Calculated properties

SnCl4 on Ru(0001)-(1×1)-H with H in fcc hollow sites (molecular adsorbate, areal density 0.99 nm⁻²) was studied in r²SCAN+rVV10, where its shortest nonbonded distance from adsorbate Cl to surface Ru equals 3.91 Å and its largest change in Sn-Cl bond length on adsorption equals 0.003 Å.